We ran BEEF-vdW on In$_2$SbTe$_3$ (P$\bar{3}$m1) and found that its theoretical band gap is 0.00 eV. When Sc$_2$Y$_6$O (Fm$\bar{3}$m) is calculated with LAK, the theoretical band gap is 0.00 eV. When Hg$_2$PdCs$_2$Cl$_8$ (C2/m) (in the Tl$_2$PdHg$_2$Cl$_8$ lattice) is calculated with rVV10, the theoretical band gap is 1.54 eV. When Pb3SnS2Se2 (Pmm2) (+1.5% uniaxial strain along [100], other dimensions held) is calculated with mBJ, the theoretical band gap is 0.63 eV. We ran r²SCAN+SOC on RuCa$_2$LiO$_6$ (I4/m) and found that its theoretical band gap is 0.00 eV. When CsPH (P1) is calculated with hybrid DFT (HSE06), the theoretical band gap is 2.74 eV. We ran PBEsol+DMFT on Bi$_2$Ti$_6$O (C2/m) and found that its theoretical band gap is 0.00 eV. We ran hybrid DFT (HSE06) on AuSr$_2$LiO$_4$ (P4/mmm) (+2% (001) biaxial strain, out-of-plane dimension fixed) and found that its theoretical band gap is 2.95 eV. As measured, unstrained MnB2 (P6/mmm) has a band gap of 0 eV (a metal, no gap). When AlB2-type MnB$_2$ (shear strain of +2.25% between the [1$\bar{1}$00] and [0001] directions) is calculated with HISS, the theoretical band gap is 0.00 eV. We ran DFT (r2SCAN) on Ni$_2$HfAs$_2$ (I4/mmm) and found that its theoretical band gap is 0.00 eV. When Pb$_4$H$_6$Cl$_{10}$Si$_4$ (P$\bar{1}$) (-1.2% [100] uniaxial strain) is calculated with B3PW91, the theoretical band gap is 3.33 eV. When YO$_2$ (P4$_2$/mnm) is calculated with HSE12s, the theoretical band gap is 0.00 eV. When CoFePt$_2$ (Imm2) is calculated with HSE03, the theoretical band gap is 0.00 eV. When InLiGeSe$_4$ (I$\bar{4}$) is calculated with DFT (PBEsol), the theoretical band gap is 1.41 eV. We ran r²SCAN+D3(BJ) on PtHfO$_4$ (Cmmm) (relaxed from P2/m) and found that its theoretical band gap is 0.92 eV. We ran hybrid DFT (HSE06) on VMoTe$_4$ (P$\bar{3}$m1) (-2% biaxial strain parallel to (0001)) and found that its theoretical band gap is 0.70 eV. We ran DFT-LDA on Al$_3$InSTe$_5$ (Cm) (at a pressure of 3 GPa) and found that its theoretical band gap is 0.43 eV. We ran hybrid DFT (HSE06) on AlCo$_2$Si$_2$ (P$\bar{3}$m1) (-3% biaxial strain parallel to (0001)) and found that its theoretical band gap is 0.00 eV. We ran vdW-DF-C09 on Sc3CoAg2 (P4/mmm) and found that its theoretical band gap is 0.00 eV. When Zn$_2$Hg$_2$CdSe$_5$ (R3m) (R3m configuration, 0% heteroatomic pairs) is calculated with DFT-LDA, the theoretical band gap is 0.00 eV. When ZnCd$_2$S$_2$Te (P3m1) (+0.75% [1$\bar{1}$00] uniaxial strain) is calculated with hybrid DFT (HSE06), the theoretical band gap is 0.53 eV. When SiH3BrClF (Pnma) is calculated with HSE06+D3(BJ), the theoretical band gap is 3.72 eV. When In3Ga2BN6 (P3m1) is calculated with r²SCAN0, the theoretical band gap is 1.74 eV. When La$_2$SrTe$_2$F$_4$ (I4/mmm) (+2% [001] uniaxial strain) is calculated with hybrid DFT (HSE06), the theoretical band gap is 1.37 eV.